PbTi₂SiO₆ in P4mm / LAK (remark: doubtful) / mean electron effective mass: 1.96 m_e
AlB₅N₆ in R32 / GFN1-xTB (tight binding) / mean electron effective mass: 1.25 m_e
ordered Sc₀.₅In₀.₅N in P4/mmm / DFT-PBE / mean electron effective mass: 0.10 m_e
VFeBi in F-43m / DFT-r2SCAN / mean electron effective mass: 0.63 m_e